Computed values

Compound & Space group & Theory & Remark & B0 [GPa] \\
\hline
TlAlBi2 & P4/mmm & DFT (PBEsol) & - & 36 \\
NiAlCo2 & #187 & EAM (force field) & doubtful: it relaxed to a cell whose proportions differ from the given one's by over 8% & 120 \\
PtNi3Si8 & R-3m & MACE-MPA-0 (machine-learned potential) & - & 151 \\
GaInPAs & #25 & DFT-LDA & - & 72 \\
Ti2ZrSr3O9 & #164 & rigid-ion Morse (force field) & - & 170 \\
Sn2GeSiO8 & #5 & MACE-MPA-0+D3(BJ) (machine-learned potential) & - & 11 \\
rocksalt scandium phosphide & #225 & DFT (PBE) & - & 98 \\
SnGa3 & #8 & DFT (PBEsol) & - & 53 \\
Ti2CrN3 & C2/m & DFT (PBEsol) & - & 295 \\
CdZnGa4O8 & F-43m & DFT (PBEsol) & - & 178 \\
TaV2TiO8 & #6 & MACE-MPA-0 (machine-learned potential) & - & 167 \\
Co4HfAl3 & Im-3m & DFT-LDA & doubtful & 202 \\